Q: What does SevenNet-l3i5 (machine-learned potential) give for monoclinic La4SeS3O4 [Cm]?
A: The E_f is -2.65 eV/atom.

Task: estimate the AM05 result for TaAlCo2Cu2 [Imm2] (remark: doubtful: it includes the strain energy of another functional's geometry).
Answer: E_f -0.12 eV/atom

Q: What does DFT (PBEsol) give for cubic PdRh2Se4 [Fd-3m]?
A: The E_f is -0.42 eV/atom.

Task: estimate the HSE06 hybrid DFT result for monoclinic CsRbPbCd2Se4 [Cm].
Answer: E_f -0.93 eV/atom

Task: estimate the optB86b-vdW result for Sc3Ni8In [P3m1] (remark: doubtful: it includes the strain energy of another functional's geometry).
Answer: E_f -0.48 eV/atom

Task: estimate the TM result for CaYO2Cl [C2/m] (remark: doubtful: it includes the strain energy of another functional's geometry).
Answer: E_f -3.18 eV/atom

Task: estimate the DFT (PBEsol) result for orthorhombic Y3RhO7 [C222_1].
Answer: E_f -2.77 eV/atom

Task: estimate the HSE06 hybrid DFT result for monoclinic Cs2NaLi2Br5 [C2/m].
Answer: E_f -1.84 eV/atom

Q: What does MACE-MPA-0 (machine-learned potential) give for In2HfCl2Br4 [C2/m]?
A: The E_f is -1.38 eV/atom.

Q: What does HSE06 hybrid DFT give for Ca3Zn4 [Immm]?
A: The E_f is -0.22 eV/atom.

Task: estimate the MS-PBEl result for monoclinic Lu2NbVO8 [C2] (remark: doubtful: it includes the strain energy of another functional's geometry).
Answer: E_f -2.99 eV/atom

Q: What does MACE-MPA-0 (machine-learned potential) give for tetragonal TiIr4Al5 [P4/mmm]?
A: The E_f is -0.84 eV/atom.